[DFT (PBEsol)] Li₈O₆Pb [R3̄, No. 148], -3% biaxial strain parallel to (112̄0), zero out-of-plane strain (remark: doubtful): hole conductivity effective mass (directional harmonic mean) = 1.375 mₑ
[DFT (PBEsol)] perovskite LaO₃Sc, -1% biaxial strain parallel to (001): hole conductivity effective mass (directional harmonic mean) = 0.989 mₑ, E(ε) − E(0) = 2.388 meV atom⁻¹, average in-plane stress (tensile positive) = -2.730 GPa